Task: estimate the hybrid DFT (HSE06) result for the Te vacancy in BaGeO6Te (P-6c2).
Answer: transition level (2-/4-) above Ev 4.38 eV and transition level (2-/4-) below Ec 0.57 eV

Q: What does DFT (r2SCAN) give for the (110) alpha-O6P2Zn surface (O-terminated, with ZnO beneath)?
A: The depth of empty surface states below the conduction band minimum is 0.49 eV and the mean in-plane tensile surface stress is 2.2 N/m.

Task: estimate the r2SCAN with HSE06 band edges result for a substitutional Fe impurity at the Ge site in Ag2GeHgS4 (Pc) (in the growth that favours it most) (remark: further charges may be stable).
Answer: E_f(q = -1, EF = E_VBM) 1.53 eV and E_f(q = -2, EF = E_VBM) 3.51 eV

Task: estimate the r2SCAN with HSE06 band edges result for an O self-interstitial in rhombohedral Ca3O5Si (R3m) (in the growth that favours it most) (remark: further charges may be stable; The perfect crystal gains by a distortion that a defect or a carrier set off in another calculation, so it is probably unstable at 0 K, and these numbers are for the undistorted form).
Answer: E_f(q = 0, EF = E_VBM) 1.51 eV, E_f(q = -1, EF = E_VBM) 3.83 eV and E_f(q = -2, EF = E_VBM) 5.67 eV